DFT results

Calculations on Mo3WV2 [Cmmm, no. 65] with r²SCAN yield a calculated energy gap of 0.00 eV.